First-principles data

* Be4HgTe5 [I-4m2, tetragonal]: GFN1-xTB (tight binding) B_0 79 GPa